Computed values

* amorphous InGaZnO4, O atom (bonded to 2 Ga and 1 Zn; 3.53 Å from the defect) at interstitial H (charge -1; as H on metal; nearest metals Zn at 1.6 Å, Ga at 1.7 Å, Zn at 3.0 Å, Zn at 3.2 Å and Ga at 3.3 Å): r2SCAN (remark: not checked against measurements; a learned potential made the glass; usually not the lowest form at this charge; without the cell's charged background, about 0.2 eV higher per unit of positive charge; with the core hole its sign may differ) initial-state O 1s core-level shift (CLS) from the mean O binding energy in the defect-free film -0.07 eV, ΔEB(O 1s, initial state) with respect to the same site in the defect-free cell 0.01 eV